{"formula": "C at the fcc Cu Σ13 (320)[001] symmetric tilt boundary", "case": "0.69 nm² per solute atom", "xc": "DFT (r2SCAN)", "remark": "not checked against measurements", "free-surface segregation energy of an interstitial solute in bulk copper (Cu), solute at its post-cleavage position without relocation (negative if favourable) [eV]": -0.71}
{"formula": "H at the coincidence interface of Cu(111) with β-Si3N4(0001)", "case": "one solute atom per 0.50 nm², matched at 9:1 surface cells, rotated by 0°, Si3N4 strained by -0.3% and -0.3%", "xc": "DFT (r2SCAN)", "remark": "not checked against measurements; an idealized interface, with no sites tried inside the Si3N4; the fracture surfaces are metastable; the conductor would break within itself first; includes a transfer of charge that parted faces wouldn't have", "free surface segregation energy, bulk Cu interstitial site → Si3N4 fracture surface (negative when surface-bound) [eV]": -1.41}